Calculated properties

- bare Mo(110), tetrakis(tert-butoxo)hafnium adsorbed, 1.54 nm² cell: r2SCAN+rVV10 adsorption energy of the intact molecule, negative when bound -3.23 eV
- monoclinic ZnGaInO4 [No. 10], Hg atom occupying a Ga lattice site, Ga and Zn ordered in rows, charge 0, spin 1/2, about Cs symmetry, nucleus: In with 6 O at 2.15 to 2.22 Å, 5.67 Å from the atom with the most spin, mean of 2 alike: DD-PBE0 on HSE06 geometries (remark: the isotropic part lacks core polarization) A_iso(¹¹⁵In) -26.8 MHz, axial hyperfine parameter b for indium-115 (with A∥ = a + 2b) 0.55 MHz
- dehydrated amorphous SiO2 with strained, exposed Si sites and 1.4 free OH/nm², C atom (in C3H9Si; bonded to 3 H and Si; one of 3 alike) of reacted SiHMe3 (split into C3H9Si (on O) and H (on Si)), coverage = 0.69/nm2: HSE06 ΔSCF on r2SCAN+rVV10 geometries (remark: its lab check passed, but had no case like this; one small patch, and a learned potential made the glass; the surface is metastable, as it has a lower form; other products may be lower) C 1s binding energy (referenced to the vacuum level of the adsorbate-free surface, calibrated to one measured line) 289.67 eV
- Ru(0001) with 4.0 O per nm² on its terrace, etch step *RuO + *O → RuO2(g) (the Ru is an adatom, and takes O from the terrace), 1.01 nm² cell: r2SCAN+rVV10 Bader charge on the reacting O atom in the transition state -0.94 e